We ran transition-state theory on rev-vdW-DF2 on r2SCAN+rVV10 geometries on one CO molecule in densified SiO₂ glass (remark: not checked against measurements; the glass is a bond-switching model; uncertain by an order of magnitude or more; a real film may be far more permeable) and found that its log10 of the permeability in mol/(m s Pa) (dilute gas, 25 °C, median over 5 cells) is -50.6, its log10 of the permeability in mol/(m s Pa) (dilute gas, 200 °C, median over 5 cells) is -37.8, its log10 of the permeability in mol/(m s Pa) (dilute gas, 400 °C, median over 5 cells) is -31.3 and its log10 of the permeability in mol/(m s Pa) (dilute gas, 900 °C, median over 5 cells) is -24.5. We ran DFT (PBEsol) on a single Mo adatom on 4H-SiC(0001), with one H on each top Si atom (including any reaction with the surface) (remark: the same calculation in r2SCAN+rVV10 missed its lab check; it reacts with the surface, and a lower structure may well be missing) and found that its binding energy against the free atom (positive if bound) is 2.61 eV. We ran hybrid DFT (HSE06) on amorphous indium gallium zinc oxide (In:Ga:Zn = 2:3:1 in atomic ratio) with interstitial hydrogen (remark: a learned potential made the glass; not checked against measurements; the RPA puts such levels lower in energy; some of its traps are shallow in r2SCAN, and may ionise in a larger cell) and found that its standard deviation over samples of the transition level (+1/-1, between each charge's most stable site) is 0.18 eV. When an O atom (bonded to 1 In, 1 Ga and 1 Zn; to 2 In, 1 Ga and 1 Zn without the defect; 3.52 Å from the defect) at interstitial H (charge -1; as a hydroxyl; nearest metals Ga at 2.5 Å, In at 2.6 Å, In at 2.7 Å, Ga at 2.8 Å and In at 3.1 Å) in a-In–Ga–Zn–O with cation ratio In:Ga:Zn = 4:1:1 is calculated with DFT (r2SCAN) (remark: such values missed their lab check; a learned potential made the glass; metals trap two of the electrons, and in HSE06 such forms are almost never as stable as charge +1; includes a lasting rearrangement of the glass), the quadrupole coupling C_Q of ¹⁷O is 4.93 MHz and the field-gradient asymmetry η is 0.54.